Calculated properties

Crystal; Symmetry; System; Method; Remark; Result
Al12P9SbAs2; Cm; -; r2SCAN; -; "avg. distance from As to its 4 NNs 2.422 Å; avg. distance from Sb to its 4 NNs 2.584 Å"
GeSe2; P-3m1; two-dimensional structure, 3 layers; RPBE+D3; doubtful; workfunction 5.2 eV
Ge3Si11; R3m; -; PBEsol; -; "unit-cell edge length a 3.878 Å; c lattice constant 66.42 Å"
LiSbTe2; P-3m1; (11-20)-oriented surface, 6.4 Å film; PBEsol; -; surface formation energy 0.5 J m-2
SnSiO4; P-421m; Bi substituting for Sn, 1 in 4; r2SCAN; -; "calculated widest DOS gap near the Fermi level E_F 1.380 eV; calculated gap between the highest occupied and lowest unoccupied levels 0.000 eV"
ordered K2NaAlAs1.5P0.5; Cm; -; PBE; doubtful; hole effective mass (harmonic mean over directions) 2.722 m_e
ordered InBr0.5I0.5; C2/m; -; PET-OMat-S (machine-learned potential); -; K_0 11 GPa
Hf2ZrTiN4Br4; Fmm2; -; MACE-MPA-0+D3(BJ) (machine-learned potential); -; "Hill shear modulus 29.95 GPa; Young's modulus E in the Hill approximation 73.25 GPa; highest Γ-point phonon frequency of the simulation cell 770.3 cm^-1; formation energy referenced to the Pmm2 phases of HfZrN2Br2 and HfTiN2Br2 0.541 meV per atom; ν (Hill average) 0.223"